Computed values

crystal; space group; theory; result
monoclinic ordered Cs₀.₂₅Rb₀.₇₅BaI₃; No. 6; PET-MAD-S 1.6 (machine-learned potential); "Hill shear modulus 5.97 GPa; isotropic Young's modulus in the Voigt–Reuss–Hill (VRH) scheme 15.44 GPa; maximum zone-centre phonon frequency ω_max of the modelled cell 125.5 cm^-1; energy of mixing ΔE_mix (reference states: CsBaI₃ and RbBaI₃, both in space group Pnma) 0.329 meV per atom; Poisson's ratio (Voigt–Reuss–Hill average) 0.293; longitudinal wave speed c_L in a polycrystal 2.188 km/s"
rhombohedral Ca₂SiCO₆; No. 155; DFT (PBE); "Hill shear modulus 29.93 GPa; isotropic Young's modulus in the Voigt–Reuss–Hill (VRH) scheme 78.38 GPa; maximum zone-centre phonon frequency ω_max of the modelled cell 1347 cm^-1; energy of mixing ΔE_mix (reference states: CaCO₃ and CaSiO₃, both in space group R3̄c) 26.63 meV per atom; Poisson's ratio (Voigt–Reuss–Hill average) 0.310; longitudinal wave speed c_L in a polycrystal 6.406 km/s"
monoclinic Mo₆W; No. 12; PET-OMAD-S (machine-learned potential); "Hill shear modulus 96.27 GPa; isotropic Young's modulus in the Voigt–Reuss–Hill (VRH) scheme 257.6 GPa"
tetragonal ordered In₀.₂₅Ga₀.₂₅Al₀.₅Sb; No. 115; MACE-MPA-0+D3(BJ) (machine-learned potential); "Hill shear modulus 23.13 GPa; isotropic Young's modulus in the Voigt–Reuss–Hill (VRH) scheme 60.83 GPa; elastic tensor component C11 92.89 GPa; elastic tensor component C12 25.67 GPa; elastic tensor component C13 45.47 GPa; elastic tensor component C33 74.23 GPa"
CuGaAsCl; Cc; PET-OMAD-S (machine-learned potential); "Hill shear modulus 12.00 GPa; isotropic Young's modulus in the Voigt–Reuss–Hill (VRH) scheme 31.89 GPa"
Sc2Ta2GaAs; F222; DFT (PBE); "Hill shear modulus 85.52 GPa; isotropic Young's modulus in the Voigt–Reuss–Hill (VRH) scheme 210.5 GPa"
Ta8NbWC10; P2/m; PET-OMat-S (machine-learned potential); "Hill shear modulus 173.1 GPa; isotropic Young's modulus in the Voigt–Reuss–Hill (VRH) scheme 440.7 GPa; maximum zone-centre phonon frequency ω_max of the modelled cell 644.3 cm^-1; energy of mixing ΔE_mix (reference states: Ta₄NbC₅ and Ta₄WC₅, both in space group R3̄m) -0.731 meV per atom; Poisson's ratio (Voigt–Reuss–Hill average) 0.273; longitudinal wave speed c_L in a polycrystal 6.357 km/s"
orthorhombic GaSc₂N₃; No. 71; PET-OMat-S (machine-learned potential); "Hill shear modulus 113.0 GPa; isotropic Young's modulus in the Voigt–Reuss–Hill (VRH) scheme 283.8 GPa; Poisson's ratio (Voigt–Reuss–Hill average) 0.256; longitudinal wave speed c_L in a polycrystal 8.254 km/s; transverse acoustic velocity v_T in polycrystalline form 4.725 km/s; Debye characteristic temperature from elastic data 702.1 K"
NaLiNb2O6; R3; PET-OMat-S (machine-learned potential); "Hill shear modulus 33.97 GPa; isotropic Young's modulus in the Voigt–Reuss–Hill (VRH) scheme 88.41 GPa; energy of mixing ΔE_mix (reference states: LiNbO₃ and NaNbO₃, both in space group R3̄) 9.390 meV per atom; Poisson's ratio (Voigt–Reuss–Hill average) 0.301; longitudinal wave speed c_L in a polycrystal 5.387 km/s; transverse acoustic velocity v_T in polycrystalline form 2.873 km/s"
orthorhombic NiPdCoFe₃; No. 38; EAM (force field); "Hill shear modulus 44.86 GPa; isotropic Young's modulus in the Voigt–Reuss–Hill (VRH) scheme 122.0 GPa"
Ta3NbGe2Se2; C2; PET-MAD-S 1.6 (machine-learned potential); "Hill shear modulus 95.82 GPa; isotropic Young's modulus in the Voigt–Reuss–Hill (VRH) scheme 241.6 GPa; maximum zone-centre phonon frequency ω_max of the modelled cell 301.4 cm^-1; energy of mixing ΔE_mix (reference states: Nb₂GeSe and Ta₂GeSe, both in space group Imm2) 2.421 meV per atom"
monoclinic ordered In₀.₅Ga₀.₅Sb; No. 5; DFT (PBEsol); "Hill shear modulus 24.03 GPa; isotropic Young's modulus in the Voigt–Reuss–Hill (VRH) scheme 61.51 GPa; Poisson's ratio (Voigt–Reuss–Hill average) 0.280; theoretical Vickers hardness (H_v, empirical model) 3.629 GPa"